Simulation summary

Crystal, Symmetry, Method, Volume [Å³ per atom]
hexagonal CdAuSn, "P6₃/mmc, no. 194", r2SCAN, 22.1